Computed values

chalcopyrite ZnGeAs₂ was studied in r2SCAN meta-GGA, where its lowest optical phonon frequency at Γ (imaginary shown as negative) equals 74.78 cm^-1.

Within MACE-MPA-0 (machine-learned potential), dhcp Pd (+1.6% uniaxial deformation along [112̄0], cell otherwise fixed) is found to have a lowest optical phonon frequency at Γ (imaginary shown as negative) of 53.69 cm^-1.